Relaxed structures from a DFT study of the etch step *Zn + *SH + HBr(g) → *Zn-Br + H2S(g) (HBr turning SH into H2S; once the site has reacted with 1 HBr) on bare zinc-blende ZnS(110)

They can include metastable forms and reference structures, such as a clean host or a free molecule. Learned potentials proposed many of the starting structures, and made any amorphous part.

A slab (BrHS30Zn30), relaxed in r2SCAN+rVV10 with the first 24 atoms held:
62
Lattice="11.3905 0 0 0 10.7391 0 0 0 25" pbc="T T F"
S 1.898 3.935 6
S 5.695 3.935 6.001
S 9.492 3.935 6
S 1.898 9.304 6
S 5.695 9.304 6.001
S 9.492 9.304 6
Zn 0 5.002 6.551
Zn 3.797 5.002 6.551
Zn 7.594 5.002 6.551
Zn 0 10.372 6.551
Zn 3.797 10.372 6.551
Zn 7.594 10.372 6.551
S 0 1.351 8.039
S 3.797 1.351 8.039
S 7.594 1.351 8.039
Zn 1.899 2.705 7.959
Zn 5.695 2.704 7.959
Zn 9.492 2.705 7.959
S 0 6.721 8.039
S 3.797 6.72 8.039
S 7.594 6.72 8.039
Zn 1.899 8.074 7.959
Zn 5.695 8.073 7.959
Zn 9.492 8.074 7.959
Zn 11.382 0.005 9.935
S 1.896 4.013 9.934
S 5.699 4.031 9.906
S 9.492 4.012 9.919
Zn 3.785 5.377 9.928
Zn 11.385 5.38 9.944
S 1.888 9.374 9.927
S 5.697 9.362 9.941
S 9.499 9.361 9.934
Zn 3.796 10.717 9.923
Zn 7.601 10.718 9.927
Zn 7.616 5.393 9.972
Zn 5.708 2.614 11.739
S 7.608 1.333 11.826
S 3.777 1.356 11.809
S 11.367 1.375 11.811
S 3.801 6.759 11.804
Zn 1.875 2.706 11.893
Zn 9.461 2.76 11.904
S -0.001 6.701 11.856
S 7.606 6.683 11.882
Zn 1.872 8.088 11.903
Zn 5.755 8.077 11.943
Zn 9.475 8.066 11.916
Zn 3.639 5.085 13.282
Zn 7.601 10.348 13.332
Zn 3.788 10.366 13.289
Zn 11.377 10.398 13.297
Zn 11.371 4.981 13.36
S 5.722 4.123 13.573
S 1.885 9.325 13.85
S 1.891 3.896 13.896
S 9.499 3.894 13.88
Zn 7.867 5.487 13.901
S 5.679 9.334 13.875
S 9.508 9.309 13.864
H 5.535 3.326 14.64
Br 7.405 6.595 15.853

A slab (Br2H2S30Zn30), relaxed in r2SCAN+rVV10 with the first 24 atoms held:
64
Lattice="11.3905 0 0 0 10.7391 0 0 0 25" pbc="T T F"
S 1.898 3.935 6
S 5.695 3.935 6.001
S 9.492 3.935 6
S 1.898 9.304 6
S 5.695 9.304 6.001
S 9.492 9.304 6
Zn 0 5.002 6.551
Zn 3.797 5.002 6.551
Zn 7.594 5.002 6.551
Zn 0 10.372 6.551
Zn 3.797 10.372 6.551
Zn 7.594 10.372 6.551
S 0 1.351 8.039
S 3.797 1.351 8.039
S 7.594 1.351 8.039
Zn 1.899 2.705 7.959
Zn 5.695 2.704 7.959
Zn 9.492 2.705 7.959
S 0 6.721 8.039
S 3.797 6.72 8.039
S 7.594 6.72 8.039
Zn 1.899 8.074 7.959
Zn 5.695 8.073 7.959
Zn 9.492 8.074 7.959
Zn 11.381 0.003 9.939
S 1.893 4.034 9.913
S 5.703 4.032 9.906
S 9.486 4.014 9.928
Zn 3.798 5.381 9.923
Zn 11.37 5.387 9.942
S 1.886 9.373 9.922
S 5.705 9.362 9.938
S 9.5 9.359 9.937
Zn 3.8 10.704 9.929
Zn 7.603 10.72 9.93
Zn 7.612 5.406 9.983
Zn 5.694 2.599 11.727
S 3.78 1.332 11.799
S 7.605 1.329 11.832
S 11.37 1.369 11.827
Zn 1.898 2.659 11.787
S 3.81 6.777 11.789
Zn 9.458 2.747 11.902
S 0.008 6.71 11.856
S 7.589 6.693 11.899
Zn 1.894 8.123 11.913
Zn 9.463 8.071 11.926
Zn 5.74 8.131 11.97
Zn 11.294 5.012 13.348
Zn 3.747 5.111 13.256
Zn 11.38 10.378 13.32
Zn 7.574 10.355 13.366
S 5.756 4.089 13.585
Zn 3.748 10.594 13.602
S 1.918 3.957 13.781
S 9.49 3.872 13.901
Zn 7.871 5.495 13.913
S 1.879 9.309 13.853
S 9.491 9.315 13.867
S 5.644 9.372 13.89
H 5.49 3.271 14.626
H 2.61 2.683 14.767
Br 3.484 1.573 15.552
Br 7.42 6.584 15.874

A slab (Br2S29Zn30), relaxed in r2SCAN+rVV10 with the first 24 atoms held:
61
Lattice="11.3905 0 0 0 10.7391 0 0 0 25" pbc="T T F"
S 1.898 3.935 6
S 5.695 3.935 6.001
S 9.492 3.935 6
S 1.898 9.304 6
S 5.695 9.304 6.001
S 9.492 9.304 6
Zn 0 5.002 6.551
Zn 3.797 5.002 6.551
Zn 7.594 5.002 6.551
Zn 0 10.372 6.551
Zn 3.797 10.372 6.551
Zn 7.594 10.372 6.551
S 0 1.351 8.039
S 3.797 1.351 8.039
S 7.594 1.351 8.039
Zn 1.899 2.705 7.959
Zn 5.695 2.704 7.959
Zn 9.492 2.705 7.959
S 0 6.721 8.039
S 3.797 6.72 8.039
S 7.594 6.72 8.039
Zn 1.899 8.074 7.959
Zn 5.695 8.073 7.959
Zn 9.492 8.074 7.959
Zn 11.384 0.004 9.935
S 1.896 4.017 9.932
S 5.699 4.036 9.91
S 9.494 4.016 9.917
Zn 3.786 5.38 9.933
Zn 11.386 5.386 9.945
S 1.887 9.367 9.929
S 5.696 9.359 9.943
S 9.499 9.364 9.929
Zn 3.792 10.71 9.918
Zn 7.6 10.717 9.926
Zn 7.618 5.393 9.972
Zn 5.701 2.588 11.703
S 7.609 1.334 11.823
S 3.764 1.354 11.795
S 11.36 1.376 11.808
S 3.816 6.752 11.821
Zn 1.866 2.707 11.886
Zn 9.457 2.766 11.899
S 0.003 6.707 11.858
S 7.61 6.692 11.874
Zn 1.882 8.088 11.913
Zn 9.479 8.078 11.913
Zn 5.763 8.087 11.957
Zn 3.602 5.089 13.287
Zn 3.792 10.387 13.301
Zn 7.599 10.363 13.348
Zn 11.381 10.402 13.3
Zn 11.363 4.98 13.352
Br 5.663 3.91 13.831
S 1.867 3.882 13.894
S 9.487 3.901 13.877
Zn 7.926 5.548 13.889
S 1.89 9.334 13.851
S 5.677 9.346 13.879
S 9.509 9.317 13.862
Br 7.392 6.644 15.817

A slab (Br2S29Zn30), relaxed in r2SCAN+rVV10 with the first 24 atoms held:
61
Lattice="11.3905 0 0 0 10.7391 0 0 0 25" pbc="T T F"
S 1.898 3.935 6
S 5.695 3.935 6.001
S 9.492 3.935 6
S 1.898 9.304 6
S 5.695 9.304 6.001
S 9.492 9.304 6
Zn 0 5.002 6.551
Zn 3.797 5.002 6.551
Zn 7.594 5.002 6.551
Zn 0 10.372 6.551
Zn 3.797 10.372 6.551
Zn 7.594 10.372 6.551
S 0 1.351 8.039
S 3.797 1.351 8.039
S 7.594 1.351 8.039
Zn 1.899 2.705 7.959
Zn 5.695 2.704 7.959
Zn 9.492 2.705 7.959
S 0 6.721 8.039
S 3.797 6.72 8.039
S 7.594 6.72 8.039
Zn 1.899 8.074 7.959
Zn 5.695 8.073 7.959
Zn 9.492 8.074 7.959
S 1.896 4.031 9.931
S 5.697 4.046 9.889
S 9.5 4.032 9.93
S 1.861 9.34 9.946
S 9.53 9.345 9.944
S 5.695 9.372 9.925
Zn 3.753 10.672 9.879
Zn 7.636 10.673 9.88
Zn 0.002 0.047 9.978
Zn 0.005 5.396 9.952
Zn 3.778 5.399 9.971
Zn 7.616 5.394 9.968
Zn 5.695 2.455 11.531
S 3.709 1.34 11.715
S 7.683 1.339 11.718
S 0.002 1.446 11.869
Zn 9.474 2.827 11.95
S -0.001 6.71 11.873
S 3.838 6.702 11.888
S 7.555 6.7 11.883
Zn 1.916 8.046 11.94
Zn 9.474 8.048 11.935
Zn 5.697 8.116 11.935
Zn 1.919 2.827 11.953
Zn 3.766 10.434 13.269
Zn 7.622 10.431 13.27
Zn 11.389 10.414 13.3
Zn 11.389 5.03 13.435
Zn 3.913 5.289 13.735
Zn 7.482 5.299 13.741
Br 5.692 3.381 13.784
S 5.694 9.461 13.819
S 1.98 4.043 13.929
S 9.408 4.042 13.93
S 1.897 9.342 13.858
S 9.491 9.34 13.856
Br 5.705 6.295 15.239

A slab (Br2H2S30Zn30), relaxed in r2SCAN+rVV10 with the first 24 atoms held:
64
Lattice="11.3905 0 0 0 10.7391 0 0 0 25" pbc="T T F"
S 1.898 3.935 6
S 5.695 3.935 6.001
S 9.492 3.935 6
S 1.898 9.304 6
S 5.695 9.304 6.001
S 9.492 9.304 6
Zn 0 5.002 6.551
Zn 3.797 5.002 6.551
Zn 7.594 5.002 6.551
Zn 0 10.372 6.551
Zn 3.797 10.372 6.551
Zn 7.594 10.372 6.551
S 0 1.351 8.039
S 3.797 1.351 8.039
S 7.594 1.351 8.039
Zn 1.899 2.705 7.959
Zn 5.695 2.704 7.959
Zn 9.492 2.705 7.959
S 0 6.721 8.039
S 3.797 6.72 8.039
S 7.594 6.72 8.039
Zn 1.899 8.074 7.959
Zn 5.695 8.073 7.959
Zn 9.492 8.074 7.959
Zn 11.385 0.006 9.935
S 1.896 4.01 9.937
S 5.699 4.03 9.903
S 9.493 4.011 9.921
Zn 3.784 5.376 9.929
Zn 11.386 5.38 9.944
S 1.888 9.374 9.926
S 5.696 9.365 9.939
S 9.501 9.365 9.932
Zn 3.793 10.719 9.924
Zn 7.602 10.718 9.927
Zn 7.615 5.391 9.97
Zn 5.707 2.604 11.734
S 3.777 1.346 11.817
S 7.61 1.329 11.826
S 11.371 1.367 11.817
S 3.797 6.762 11.804
Zn 1.877 2.703 11.899
Zn 9.467 2.751 11.902
S -0.001 6.708 11.853
S 7.61 6.705 11.87
Zn 1.873 8.093 11.904
Zn 5.745 8.086 11.938
Zn 9.484 8.08 11.917
Zn 3.629 5.088 13.286
Zn 3.793 10.365 13.311
Zn 11.379 10.396 13.313
Zn 11.365 4.985 13.353
Zn 7.599 10.367 13.352
S 5.713 4.131 13.53
Zn 7.817 5.431 13.818
S 1.881 3.899 13.897
S 9.496 3.893 13.873
S 1.887 9.32 13.857
S 5.686 9.325 13.882
S 9.503 9.309 13.873
H 5.662 3.387 14.668
Br 7.4 6.423 15.894
H 7.032 4.371 16.576
Br 6.69 2.96 16.86

A slab (Br2H2S30Zn30), relaxed in r2SCAN+rVV10 with the first 24 atoms held:
64
Lattice="11.3905 0 0 0 10.7391 0 0 0 25" pbc="T T F"
S 1.898 3.935 6
S 5.695 3.935 6.001
S 9.492 3.935 6
S 1.898 9.304 6
S 5.695 9.304 6.001
S 9.492 9.304 6
Zn 0 5.002 6.551
Zn 3.797 5.002 6.551
Zn 7.594 5.002 6.551
Zn 0 10.372 6.551
Zn 3.797 10.372 6.551
Zn 7.594 10.372 6.551
S 0 1.351 8.039
S 3.797 1.351 8.039
S 7.594 1.351 8.039
Zn 1.899 2.705 7.959
Zn 5.695 2.704 7.959
Zn 9.492 2.705 7.959
S 0 6.721 8.039
S 3.797 6.72 8.039
S 7.594 6.72 8.039
Zn 1.899 8.074 7.959
Zn 5.695 8.073 7.959
Zn 9.492 8.074 7.959
Zn 11.382 0.007 9.937
S 1.894 4.016 9.931
S 5.701 4.033 9.902
S 9.491 4.012 9.922
Zn 3.787 5.376 9.926
Zn 11.382 5.381 9.943
S 1.887 9.375 9.923
S 5.7 9.363 9.941
S 9.5 9.363 9.935
Zn 3.796 10.713 9.926
Zn 7.602 10.72 9.927
Zn 7.616 5.396 9.975
Zn 5.702 2.613 11.732
S 7.607 1.335 11.827
S 3.777 1.352 11.8
S 11.369 1.374 11.818
S 3.801 6.76 11.801
Zn 1.883 2.699 11.879
Zn 9.462 2.759 11.906
S 0.002 6.702 11.855
S 7.602 6.689 11.886
Zn 1.879 8.095 11.899
Zn 5.745 8.088 11.945
Zn 9.476 8.065 11.916
Zn 3.654 5.084 13.273
Zn 7.595 10.35 13.332
Zn 11.378 10.389 13.3
Zn 11.373 4.983 13.354
Zn 3.772 10.476 13.424
S 5.734 4.126 13.562
S 1.881 9.313 13.842
S 1.899 3.897 13.889
S 9.503 3.898 13.884
Zn 7.868 5.491 13.898
S 5.67 9.345 13.871
S 9.501 9.31 13.865
H 5.542 3.319 14.623
Br 3.709 1.395 15.745
Br 7.399 6.572 15.87
H 4.484 0.375 16.376

A slab (Br2H2S30Zn30), relaxed in r2SCAN+rVV10 with the first 24 atoms held:
64
Lattice="11.3905 0 0 0 10.7391 0 0 0 25" pbc="T T F"
S 1.898 3.935 6
S 5.695 3.935 6.001
S 9.492 3.935 6
S 1.898 9.304 6
S 5.695 9.304 6.001
S 9.492 9.304 6
Zn 0 5.002 6.551
Zn 3.797 5.002 6.551
Zn 7.594 5.002 6.551
Zn 0 10.372 6.551
Zn 3.797 10.372 6.551
Zn 7.594 10.372 6.551
S 0 1.351 8.039
S 3.797 1.351 8.039
S 7.594 1.351 8.039
Zn 1.899 2.705 7.959
Zn 5.695 2.704 7.959
Zn 9.492 2.705 7.959
S 0 6.721 8.039
S 3.797 6.72 8.039
S 7.594 6.72 8.039
Zn 1.899 8.074 7.959
Zn 5.695 8.073 7.959
Zn 9.492 8.074 7.959
Zn 11.381 0.002 9.939
S 1.894 4.031 9.916
S 5.702 4.032 9.905
S 9.487 4.014 9.927
Zn 3.797 5.381 9.924
Zn 11.373 5.386 9.942
S 1.885 9.373 9.922
S 5.704 9.362 9.938
S 9.5 9.359 9.937
Zn 3.799 10.705 9.929
Zn 7.603 10.719 9.93
Zn 7.612 5.405 9.982
Zn 5.695 2.6 11.727
S 3.78 1.333 11.8
S 7.605 1.329 11.832
S 11.369 1.37 11.825
Zn 1.897 2.662 11.799
S 3.809 6.776 11.791
Zn 9.457 2.749 11.902
S 0.008 6.708 11.856
S 7.591 6.691 11.898
Zn 1.892 8.12 11.913
Zn 9.465 8.07 11.925
Zn 5.742 8.125 11.967
Zn 11.303 5.009 13.35
Zn 3.738 5.108 13.258
Zn 11.38 10.38 13.316
Zn 7.577 10.353 13.363
S 5.755 4.094 13.581
Zn 3.754 10.58 13.584
S 1.917 3.95 13.798
S 9.493 3.873 13.898
Zn 7.871 5.493 13.912
S 1.879 9.312 13.853
S 9.493 9.314 13.867
S 5.648 9.366 13.889
H 5.494 3.276 14.623
H 2.648 2.639 14.806
Br 3.518 1.555 15.565
Br 7.419 6.584 15.872

A slab (Br2S29Zn30), relaxed in r2SCAN+rVV10 with the first 24 atoms held:
61
Lattice="11.3905 0 0 0 10.7391 0 0 0 25" pbc="T T F"
S 1.898 3.935 6
S 5.695 3.935 6.001
S 9.492 3.935 6
S 1.898 9.304 6
S 5.695 9.304 6.001
S 9.492 9.304 6
Zn 0 5.002 6.551
Zn 3.797 5.002 6.551
Zn 7.594 5.002 6.551
Zn 0 10.372 6.551
Zn 3.797 10.372 6.551
Zn 7.594 10.372 6.551
S 0 1.351 8.039
S 3.797 1.351 8.039
S 7.594 1.351 8.039
Zn 1.899 2.705 7.959
Zn 5.695 2.704 7.959
Zn 9.492 2.705 7.959
S 0 6.721 8.039
S 3.797 6.72 8.039
S 7.594 6.72 8.039
Zn 1.899 8.074 7.959
Zn 5.695 8.073 7.959
Zn 9.492 8.074 7.959
Zn 11.384 0.004 9.935
S 1.896 4.017 9.931
S 5.699 4.036 9.91
S 9.494 4.016 9.917
Zn 3.785 5.38 9.933
Zn 11.385 5.386 9.945
S 1.887 9.367 9.929
S 5.697 9.36 9.943
S 9.5 9.364 9.93
Zn 3.792 10.71 9.918
Zn 7.601 10.717 9.926
Zn 7.619 5.393 9.972
Zn 5.701 2.587 11.702
S 7.609 1.335 11.823
S 3.763 1.353 11.795
S 11.361 1.376 11.808
S 3.816 6.752 11.821
Zn 1.866 2.707 11.886
Zn 9.458 2.766 11.9
S 0.002 6.707 11.857
S 7.61 6.691 11.873
Zn 1.882 8.088 11.914
Zn 9.479 8.077 11.914
Zn 5.763 8.087 11.956
Zn 3.602 5.091 13.288
Zn 3.791 10.387 13.302
Zn 7.598 10.363 13.348
Zn 11.381 10.402 13.301
Zn 11.363 4.98 13.352
Br 5.663 3.91 13.832
S 1.867 3.883 13.894
S 9.487 3.902 13.877
Zn 7.923 5.547 13.891
S 1.89 9.333 13.852
S 5.677 9.346 13.879
S 9.508 9.317 13.862
Br 7.389 6.644 15.818
